First-principles data

cubic Zn4TeI6 (F-43m)
functional: r²SCAN
net magnetization: 0.00 Bohr magnetons per atom

tetragonal ScCo2B2 (I4/mmm)
functional: r²SCAN
net magnetization: 0.00 Bohr magnetons per atom

tetragonal Tl4SnO4 (I4_1/a)
functional: r²SCAN
net magnetization: 0.00 Bohr magnetons per atom

LaScS2 (R-3m)
functional: r2SCAN+rVV10
net magnetization: 0.00 Bohr magnetons per atom

Cd3I4Cl2 (Pmmn)
functional: r2SCAN+rVV10
net magnetization: 0.00 Bohr magnetons per atom

orthorhombic BaSrTiSnO6 (Pmm2)
functional: r2SCAN+rVV10
net magnetization: 0.00 Bohr magnetons per atom

spinel magnesium scandium selenide (Fd-3m)
functional: r²SCAN
net magnetization: 0.00 Bohr magnetons per atom

orthorhombic Ba3ZrO5 (Amm2)
functional: r²SCAN
net magnetization: 0.00 Bohr magnetons per atom

orthorhombic Zn2PoO3Br2 (Pccn)
functional: r2SCAN+rVV10
net magnetization: 0.00 Bohr magnetons per atom

tetragonal ScMgH4 (P4/mmm)
functional: r²SCAN
net magnetization: 0.00 Bohr magnetons per atom

Ba2UN2S2 (I4/mmm)
functional: r²SCAN
net magnetization: 0.00 Bohr magnetons per atom

orthorhombic KSi2N3 (Cmc2_1)
functional: r²SCAN
net magnetization: 0.00 Bohr magnetons per atom

MgHg2ZnS4 (I-42m)
functional: r²SCAN
net magnetization: 0.00 Bohr magnetons per atom

tetragonal Ba3Hg2 (P4/mbm)
functional: r²SCAN
net magnetization: 0.00 Bohr magnetons per atom

tetragonal Ac2Hg2TlGa5 (P-4m2)
functional: r²SCAN
net magnetization: 0.00 Bohr magnetons per atom

tetragonal Rb2CoH5 (P4/mmm)
functional: r²SCAN
net magnetization: 0.00 Bohr magnetons per atom